ordered In₀.₅Ga₁.₅O₃ in #8, magnesium at the gallium position, site 2a at 0.49 0 0.52 / r²SCAN with HSE06 band edges (remark: The perfect crystal gains by a distortion that a defect or a carrier set off in another calculation, so it is probably unstable at 0 K, and these numbers are for the undistorted form) / (0/-) charge transition level above the VBM: 1.54 eV / (0/-) charge transition level below the CBM: 1.81 eV
BaWS₄ in #14, (001) slab, S termination above S and S / r²SCAN+rVV10 / surface formation energy: 0.25 J/m2
Sr₆GaN₅ in #193, (101̄1) slab, GaN termination above Sr, from the bulk band edges / r²SCAN / electron affinity: 2.19 eV
2H-BaNiO₃, barium vacancy / r²SCAN with HSE06 band edges / (2+/2-) charge transition level above the VBM: 0.74 eV / (2+/2-) charge transition level below the CBM: 2.51 eV